First-principles data

Q: What does MACE-MPA-0 (machine-learned potential) give for Pt2Ti3Al5 (space group No. 123)?
A: The elastic tensor component C44 is 97.38 GPa, the Poisson's ratio (Voigt–Reuss–Hill average) is 0.307, the polycrystalline longitudinal elastic wave velocity vl is 5.743 km/s, the vt (polycrystal) is 3.032 km/s and the Debye temperature ΘD from the average sound velocity is 404.9 K.